When U2Pt2In (P4/mbm) is calculated with rev-vdW-DF2+SOC (remark: not the ground state), the magnetic moment per atom is 0.51 μB per atom. When Co3Nb2Ru7 (Pm) is calculated with PBEsol, the magnetic moment per atom is 0.05 μB per atom. We ran TM on RuCo3Pt2Ni2 (P-4m2) (at 4 GPa) and found that its magnetic moment per atom is 0.88 μB per atom. When CoCu5Pd3 (Imm2) (at 5 GPa) is calculated with PBEsol, the magnetic moment per atom is 0.23 μB per atom. We ran MS0 on F6FeNb (Fm-3m) (FM) and found that its magnetic moment per atom is 0.38 μB per atom. When S8TaV2W (Pmm2) (ferromagnetic (010) planes stacked antiferromagnetically) is calculated with HSE06+D3(BJ), the magnetic moment per atom is 0.10 μB per atom. When CaCoNiSi2 (I-4) is calculated with TASK, the magnetic moment per atom is 0.08 μB per atom. When Cl5NiRb2 (I4mm) is calculated with r2SCAN+SOC, the magnetic moment per atom is 0.12 μB per atom.